{"formula": "reaction RhF6* → RhF5* + F* on Si-terminated MnP-type RhSi(011) (axes b < a < c) precovered with 3.8 N(CH3)2 per nm²", "case": "slab cell with a surface area of 1.58 nm²", "xc": "rev-vdW-DF2", "remark": "the layer rearranges into a higher form than its reference, and a lower one may exist", "transition-state Rh–F bond length for the bond being broken [Å]": 3.21, "ν‡ (magnitude of the imaginary frequency, fixed slab) [1/cm]": 21, "net adsorbate charge at the transition state from Bader analysis [e]": -2.71, "E_ZPE(TS) − E_ZPE(IS) [eV]": -0.01}